Calculated properties

At the MACE-MPA-0 (machine-learned potential) level, B32 LiCd shows a formation energy of -0.3 eV/atom.
At the DFT (PBEsol) level, Ga₃AlN₂P₂ (space group No. 35) shows a formation energy of -0.4 eV/atom.
At the DFT-LDA level, Al₃V₃N₈ (space group No. 174) shows a formation energy of -1.1 eV/atom.
According to DFT (PBE), Mg2TiB6 (space group C2/m) has a formation energy of -0.4 eV/atom.
According to DFT (PBEsol), Hf2ZrTiSe8 (space group I-42m) has a formation energy of -1.0 eV/atom.
At the PBEsol+D3 level, InGa5N6 (space group R3) (remark: doubtful: it includes the strain energy of another functional's geometry) shows a formation energy of -0.7 eV/atom.
According to DFT (PBE), SrAl₂PbO₆ (space group No. 123) (remark: doubtful: it includes the strain energy of another functional's geometry) has a formation energy of -2.1 eV/atom.
According to DFT (r2SCAN), cubic SrVO3 (space group Pm-3m) (remark: doubtful: it includes the strain energy of another functional's geometry) has a formation energy of -3.1 eV/atom.
According to DFT (PBE), a sheet of Hf₃TaSe₈ has a formation energy of -1.2 eV/atom.
According to SevenNet-0 (machine-learned potential), pyrochlore Lu₂Ti₂O₇ (space group No. 227) has a formation energy of -3.4 eV/atom.
At the DFT (PBE) level, Er₂V₃Sn₅ (space group No. 36) shows a formation energy of -0.1 eV/atom.
According to DFT (PBE), IrCuAl₄ (space group No. 123) (remark: doubtful: it includes the strain energy of another functional's geometry) has a formation energy of -0.3 eV/atom.
At the DFT (PBEsol) level, Nb₂Mo₂CO₃ (space group No. 156) shows a formation energy of -1.1 eV/atom.
At the DFT (PBEsol) level, ZnPtSe₂ (space group No. 164) (remark: doubtful: it includes the strain energy of another functional's geometry) shows a formation energy of -0.2 eV/atom.
At the vdW-DF-C09 level, TiPtS₄ (space group No. 10) (remark: doubtful: it includes the strain energy of another functional's geometry) shows a formation energy of -1.0 eV/atom.
At the SevenNet-l3i5+D3(BJ) (machine-learned potential) level, HgFI (space group No. 115) shows a formation energy of -1.0 eV/atom.
According to PBEsol+D3, Zn₅S₃Se₂ (space group No. 160) has a formation energy of -0.7 eV/atom.
At the DFT (PBE) level, LaScO3 (space group P3m1) shows a formation energy of -3.3 eV/atom.
Measurements on ZrSi2 (orthorhombic, Cmcm) find a formation enthalpy of -159.4 kJ/mol, or -0.5507 eV/atom (298 K). According to DFT (PBEsol), ZrSi₂ (space group No. 139) (remark: doubtful: it includes the strain energy of another functional's geometry) has a formation energy of -0.5 eV/atom.
At the DFT (r2SCAN) level, MgSiSb₂O₈ (space group No. 38) shows a formation energy of -1.8 eV/atom.
At the SevenNet-0 (machine-learned potential) level, Hf₂TiP₂O (space group No. 139) shows a formation energy of -1.5 eV/atom.
At the vdW-DF-C09 level, WReS₃Te (space group No. 156) (remark: doubtful: it includes the strain energy of another functional's geometry) shows a formation energy of -0.5 eV/atom.
According to DFT (PBE), CuCd₂GaTe₄ (space group No. 8) has a formation energy of -0.3 eV/atom.
At the DFT (PBE) level, Al₃Ti₃C₄ (space group No. 156) (remark: doubtful: it includes the strain energy of another functional's geometry) shows a formation energy of -0.2 eV/atom.
At the DFT (r2SCAN) level, BaCaZr₂O₆ (space group No. 63) shows a formation energy of -3.6 eV/atom.
According to MACE-MPA-0 (machine-learned potential), In₂GaN₂As (space group No. 44) has a formation energy of -0.1 eV/atom.
According to PET-OMat-S (machine-learned potential), PtNi₂GeSi₂ (space group No. 25) has a formation energy of -0.3 eV/atom.
At the DFT (PBE) level, Sn2CSiO8 (space group C2) shows a formation energy of -1.6 eV/atom.
Experiment gives LiH (Fm-3m) a formation enthalpy of -90 kJ/mol (cubic). According to PET-OMat-S (machine-learned potential), LiH (space group Fm-3m) has a formation energy of -0.4 eV/atom.
At the DFT (PBE) level, PbSrHf2O6 (space group Amm2) (remark: doubtful: it includes the strain energy of another functional's geometry) shows a formation energy of -3.0 eV/atom.
Experiment gives MgTe (wurtzite, P63mc) a formation enthalpy of -209.3 kJ/mol (298 K). According to PET-OMat-S (machine-learned potential), MgTe (space group Fm-3m) (started as rocksalt) has a formation energy of -0.8 eV/atom.
According to PBEsol+D3, Ga₂Al₂N₃Sb (space group No. 6) (remark: doubtful: it includes the strain energy of another functional's geometry) has a formation energy of -0.4 eV/atom.